Computed values

formula; symmetry; case; theory; remark; result
HfCo3Zn2; P4/mmm; same cell size and shape as VCo3Zn2; DFT-PBEsol; -; softest optical mode frequency at q = 0 (negative if unstable) 113.0 cm-1
In5P2As2Sb; Cm; +1.6% uniaxial strain along [100]; DFT-r2SCAN; -; softest optical mode frequency at q = 0 (negative if unstable) 43.12 cm-1
Hf2CoPdGe2; P3m1; -; MACE-MPA-0 (machine-learned potential); -; softest optical mode frequency at q = 0 (negative if unstable) 93.53 cm-1
Ba2CuNiO4; C2/m; (001)-plane biaxial strain: -1%; DFT-HSE06; -; softest optical mode frequency at q = 0 (negative if unstable) 19.51 cm-1
A15 Cr3Pt; Pm-3n; at 6 GPa; PET-MAD-S 1.6 (machine-learned potential); -; softest optical mode frequency at q = 0 (negative if unstable) 36.64 cm-1
C2H2O4; P21/c; at 3 GPa; HSE06+D3(BJ); -; softest optical mode frequency at q = 0 (negative if unstable) 86.63 cm-1
TaCu2Zn3; P4/mmm; -; PET-OMat-S (machine-learned potential); -; softest optical mode frequency at q = 0 (negative if unstable) 85.89 cm-1
SrCaHf2O6; Imm2; -; DFT-r2SCAN; doubtful: two programs disagree under PBEsol; softest optical mode frequency at q = 0 (negative if unstable) 39.12 cm-1
Cr2Ir; Fd-3m; -; DFT (LDA); -; softest optical mode frequency at q = 0 (negative if unstable) 139.8 cm-1
CaYAu2Ga4; Amm2; -; PET-OMat-S (machine-learned potential); -; softest optical mode frequency at q = 0 (negative if unstable) 62.57 cm-1
In3GaTe2SeS; Cm; [001]–[010] shear strain: +6.75%; HSE06+D3(BJ); -; softest optical mode frequency at q = 0 (negative if unstable) 39.78 cm-1
LuTaSe4; P2/c; -3% uniaxial deformation along [010]; DFT-r2SCAN; -; softest optical mode frequency at q = 0 (negative if unstable) 52.98 cm-1
Pd2Au2Zn; I4/mmm; -; DFT-PBEsol; -; "softest optical mode frequency at q = 0 (negative if unstable) 73.92 cm-1; phonon contribution to the basal-plane electrical resistivity at room temperature 2.728 μΩ·cm; phonon contribution to the c-axis resistivity at room temperature 3.100 μΩ·cm; electron-phonon coupling strength λ 0.123; 300 K electron mean free path 40.60 nm"
AlGaSSe2; R3m; -; rVV10; -; softest optical mode frequency at q = 0 (negative if unstable) 41.33 cm-1
CuZnAs; P63mc; +2.4% biaxial strain in the (11-20) plane; PET-MAD-S 1.6 (machine-learned potential); -; softest optical mode frequency at q = 0 (negative if unstable) 35.73 cm-1
HfFeIrIn; F-43m; -; PET-OMat-S (machine-learned potential); -; softest optical mode frequency at q = 0 (negative if unstable) 149.1 cm-1
Pt3Ni2Au; P4/mmm; at 5 gigapascals; DFT-PBEsol; -; softest optical mode frequency at q = 0 (negative if unstable) 63.59 cm-1
BaSrAsI; R3m; (11-20)-plane biaxial strain: -0.8%; DFT-PBEsol; -; softest optical mode frequency at q = 0 (negative if unstable) 58.66 cm-1
NiAs-type TiS; -; (10-10)-plane biaxial strain: -2.4%; DFT-PBEsol; -; softest optical mode frequency at q = 0 (negative if unstable) 264.5 cm-1
Gd6TeO12; R-3; -; SevenNet-l3i5 (machine-learned potential); -; softest optical mode frequency at q = 0 (negative if unstable) 81.39 cm-1
Heusler ZrRu2Sn; -; -; DFT (LDA); -; softest optical mode frequency at q = 0 (negative if unstable) 191.0 cm-1
InAl3P3Sb; Pmm2; (001)-plane biaxial strain: -1.5%; DFT-r2SCAN; -; softest optical mode frequency at q = 0 (negative if unstable) 65.75 cm-1
Cs3KMoWO8; P3m1; -; DFT-r2SCAN; -; softest optical mode frequency at q = 0 (negative if unstable) 20.46 cm-1
P4Se3; Pnma; same cell size and shape as As4Se3; HSE06+D3(BJ); -; softest optical mode frequency at q = 0 (negative if unstable) 27.02 cm-1
AuBSe2; I-42d; -; WC; -; softest optical mode frequency at q = 0 (negative if unstable) -36.68 cm-1
V3Re; P4/mmm; -; PET-OMat-S (machine-learned potential); -; softest optical mode frequency at q = 0 (negative if unstable) 147.9 cm-1
WAgNi4; F-43m; -; DFT-PBEsol; -; "softest optical mode frequency at q = 0 (negative if unstable) 74.23 cm-1; electron-phonon coupling strength λ 0.500; 300 K electron mean free path 4.031 nm"
ZrNi6Si4; P-6m2; -; PET-OMat-S (machine-learned potential); -; softest optical mode frequency at q = 0 (negative if unstable) 120.0 cm-1
LaAu4Sn; P6/mmm; -; PET-OMat-S (machine-learned potential); -; softest optical mode frequency at q = 0 (negative if unstable) 28.36 cm-1
Al2Ga3BP6; Pmm2; -; DFT-r2SCAN; -; softest optical mode frequency at q = 0 (negative if unstable) 77.22 cm-1
K3Ta2BiO9; P-3m1; +1.5% biaxial strain in the (0001) plane; DFT-PBEsol; -; softest optical mode frequency at q = 0 (negative if unstable) 123.9 cm-1
GaAl2P3; Imm2; -; DFT-PBEsol; -; "softest optical mode frequency at q = 0 (negative if unstable) 112.2 cm-1; relative permittivity ε_r (electronic contribution, averaged over directions) 9.036; direction-averaged lattice contribution to the thermal conductivity at room temperature 39.00 W/mK; average κ_L at room temperature (isotopically pure) 39.86 W/mK; direction-averaged n(0) 3.006"